Simulation summary

Calculations on adsorbed CH3CHNCH3 on Sc–Si-terminated ScSi(010) (lattice constants ordered c < a < b) with RPBE//rev-vdW-DF2 (remark: the same calculation in rev-vdW-DF2 missed its lab check; the program warned about an electronic state) yield an E_ad (negative = bound) of -0.68 eV and a formation energy E_f with respect to gaseous CH4, NH3 and H2 of 3.12 eV.